Calculations on oxygen vacancy with incorporated sulfur near the interface of amorphous SiO2 on amorphous InGaZnO4, model 2 (within non-crystalline InGaZnO4, 0.5 Å from interface no. 2) with TASK (remark: one site in one model; shallow levels aren't counted) yield a thermodynamically stable charge state for all Fermi levels in the gap of amorphous InGaZnO4 of 0.00 e.